Compound, Space group, Method, Result, lab value
Sr₂Cu₂CoO₂Se₂, I4/mmm, HSE06, calculated band-gap energy 2.3 eV, -
m-ZrO₂, -, r²SCAN+rVV10, G-modulus 93 GPa; Young's modulus 237 GPa, "shear modulus = 96.5 GPa (monoclinic), Young's modulus = 253 GPa (α)"
Pd₃Bi₂S₂, I2₁3, r²SCAN+rVV10, compression modulus 78 GPa, -
Bi₂OF₄ (110) surface, C2/c, r²SCAN+rVV10, surface energy σ 0.5 J/m2, -